Computed values

| formula | symmetry | system | functional | remark | result |
|---|---|---|---|---|---|
| KLa2NbO6 | C2/m | - | HSE06 | - | calculated minimum direct band gap 5.32 eV; calculated band gap including spin-orbit coupling 5.30 eV; theoretical density 5.33 g/cm3; energy relative to competing phases -27 meV/atom |
| Cu2MgSiTe4 | I-42m | - | r2SCAN with independent particles and HSE06's gap | - | spread in the absorption edge across light polarizations 0.01 eV; IPA optical dielectric constant 8.58; maximum theoretical power conversion efficiency (PCE) of a solar absorber layer 500 nm thick 26.4 %; absorption coefficient at 589 nm 7.42 per μm |
| MgO | F-43m | temperature: 600 | Boltzmann equation in r2SCAN+rVV10 | - | isotropic average of the lattice thermal conductivity tensor at 600 K (Boltzmann transport, r2SCAN meta-GGA) 59.22 W m-1 K-1; lowest directional κL at 600 K (r2SCAN, phonon BTE) 59.22 W m-1 K-1; ratio of maximum to minimum directional lattice thermal conductivity at 600 K from the Boltzmann transport equation with the r2SCAN functional 1.00; mean fractional phonon linewidth at T = 600 K from r²SCAN Boltzmann transport calculations 1.19 % |
| AsBi2S2 | C2/m | - | perturbation theory (r2SCAN) | - | ion-clamped dielectric constant passed to AMSET 15.1 |
| rock-salt BiY | Fm-3m | - | r²SCAN | - | bulk modulus K 58 GPa |
| SrIn2Se4 | Fddd | - | r2SCAN+rVV10 | - | theoretical density 5.16 g/cm3; energy relative to competing phases -42 meV/atom; cohesive energy of the solid 3.78 eV/atom |
| NaNiIO6 | P312 | - | Boltzmann equation in r2SCAN+U | - | off-diagonal share of the phonon thermal conductivity at 300 K in an r2SCAN+U BTE calculation 1.29 %; κ_lat anisotropy ratio (max/min) at 300 K from BTE calculations using r2SCAN with a Hubbard U correction 11.82; lowest directional κL at 300 K (r2SCAN+U, phonon BTE) 1.59 W m-1 K-1; mean phonon Γ/ω at 300 K (r2SCAN+U BTE) 1.07 %; r2SCAN+U BTE lattice thermal conductivity κ_lat at 300 K, averaged over x, y and z 13.02 W m-1 K-1 |
| Cu3O6V | Cmc21 | - | Boltzmann equation in r2SCAN+U | without scattering by spins | κ_lat anisotropy ratio (max/min) at 300 K from BTE calculations using r2SCAN with a Hubbard U correction 3.19; lowest directional κL at 300 K (r2SCAN+U, phonon BTE) 0.69 W m-1 K-1; average lattice thermal conductivity at 300 K (r2SCAN+U) 1.47 W m-1 K-1 |